First-principles data

HISS gives a molybdenum-on-titanium substitution (Mo_Ti) in rutile (titanium dioxide) (N↑ − N↓ equivalent to 1 μB at q = +1 and 2 μB at q = 0) (remark: depends on the cell's size; the host also self-traps holes; such values missed their lab check) an E_em for hole capture at q = 0 (vertical, if radiative) of 1.80 eV and a vertical excitation energy from the VBM to the defect level, initial charge state +1 of 3.90 eV. DD-PBE0 on HSE06 geometries predicts that a fluorine–magnesium defect pair (F_O–Mg_Al) in theta-alumina (charge +1, spin 1/2, on the O site with 3 Al at a mean 1.83 Å and the Al site with 6 O at a mean 1.93 Å, about C1 symmetry, nucleus: Al with 6 O at 1.87 to 1.98 Å, 1.98 Å from the atom with the most spin) (remark: HSE06, which gave the structure, may spread the hole too far) has a quadrupole coupling constant C_Q(²⁷Al) of 5.16 MHz and a ∫(ρ↑ − ρ↓) dV over the atom's Voronoi cell of -0.006 electrons. transition-state theory on r2SCAN+rVV10 predicts that the reaction SiH3(NiPr2) → SiH3* + NiPr2* (dissociative adsorption) on bare Cu(111) (0.88 nm² cell) (remark: this method missed its lab check on barriers) has a log10 of the rate coefficient in s⁻¹ for crossing the barrier out of the adsorbed state at 100 °C of -3.4, a log10 of the rate coefficient in s⁻¹ for crossing the barrier out of the adsorbed state at 200 °C of 0.1, a log10 of the rate coefficient in s⁻¹ for crossing the barrier out of the adsorbed state at 300 °C of 2.4 and a log10 of the rate coefficient in s⁻¹ for crossing the barrier out of the adsorbed state at 400 °C of 4.0. B3LYP-D4/C-PCM predicts that the third intermediate in the aqueous cleavage of the Sc-O bond of Sc(OH)2(H2O)-OSi(OH)3 (a cluster model of a silicate of Sc) by HF2⁻ (3 further explicit waters, etchant at 1 mol/L, a path on which the metal first binds the new group; at this point: with the bond whole and a new group other than water on the metal) has an interatomic distance r(Sc-O) for the bond to the departing group of 2.267 Å. optB88-vdW//rev-vdW-DF2 predicts that the reaction CuI* → Cu* + I* on Al-terminated θ-CuAl₂(001) precovered with 6.2 C₂H₅ per nm² (A = 1.46 nm²) (remark: the same calculation in rev-vdW-DF2 missed its lab check on clean surfaces' barriers; the layer has a lower arrangement that the search missed; the barrier may be too high, as the path starts above the reactants' lowest state; the saddle has no imaginary mode on a rigid slab; the surface itself rearranges) has a TS energy vs. gas-phase reactant of -1.86 eV and a transition-state destabilisation relative to the clean surface, both energies referenced to the gas (positive = less stable) of 1.04 eV. ωB97X-D3(BJ) predicts that gaseous WHEt5⁺ (doublet, rearranged, cation of: pentaethylhydridotungsten) has a minimum interatomic separation between W and C of 2.034 Å. CCSD(T)//ωB97X-D3(BJ) predicts that the gas-phase abstraction reaction of Cl atoms with Al(C₂H₅)₃ to give Al(C₂H₄)(C₂H₅)₂ and HCl has a reaction enthalpy ΔH_r (298 K) of -65.4 kJ/mol. PBEsol ΔSCF on r2SCAN geometries predicts that a beryllium–oxygen defect pair (Be_Ga–O_As) in zinc-blende gallium arsenide (space group F4̄3m, No. 216) (charge 0, atom: O with 3 Ga at 2.01 Å, part of the defect) (remark: such values missed their lab check; one k-point can split like atoms by about 0.3 eV; less sure, as charge may have moved towards the hole) has an O 1s core-level binding energy shift relative to substitutional O on the As site in charge state +1 of -0.19 eV. ωB97X-D3(BJ) gives the protonolysis reaction MoOCl₃(g) + H₂O₂(g) → MoO(OOH)Cl₂(g) + HCl(g) a reacting Mo-Cl bond length in reactant 1 of 2.24 Å, a Mo–Cl Mayer bond order in the first reactant (reacting bond) of 1.09, a first reactant's Hirshfeld charge on molybdenum of 0.76 e, a R_H–O (reacting bond in reactant 2) of 0.97 Å and a H-O Mayer BO (reacting bond, reactant 2) of 0.98. HSE06 on r2SCAN geometries predicts that a Ga atom (bonded to 4 O; 2.19 Å from the defect) at an O vacancy (charge 0; the missing O was bonded to 3 Ga; nearest metals Ga at 1.5 Å, Ga at 1.9 Å, Ga at 2.2 Å, Ga at 3.1 Å and Zn at 3.4 Å) in amorphous gallium-zinc oxide (2:1 Ga:Zn) (remark: such values missed their lab check; a learned potential made the glass; includes a lasting rearrangement of the glass) has a ⁷¹Ga NMR quadrupolar coupling parameter C_Q of 34.9 MHz. LAK on r2SCAN geometries gives an O atom (bonded to 2 In and 2 Ga; 3.16 Å from the defect) at an O vacancy holding one H (charge -1; as H on metal; the missing O was bonded to 2 In and 1 Ga; nearest metals In at 1.6 Å, Ga at 1.8 Å, In at 2.5 Å, Ga at 3.1 Å and Ga at 3.3 Å) in amorphous In-Ga oxide (In:Ga = 1:2) (remark: such values missed their lab check; a learned potential made the glass; metals trap two of the electrons, and in HSE06 such forms are almost never as stable as charge +1) a ¹⁷O C_Q of 2.26 MHz. HSE06 predicts that a beryllium-on-arsenic substitution (Be_As) in arsenic triselenide (space group C2/m, No. 12) (4i site, CN = 6 (Se), mean d = 2.68 Å) (remark: this method missed its lab check) has a highest thermodynamically stable charge state of 1 e and a q_min (lowest stable charge state) of -1 e.